[r2SCAN] Er₅Si₃/AlN(0001): interfacial energy per unit area (γ_int) = 1.53 J m⁻²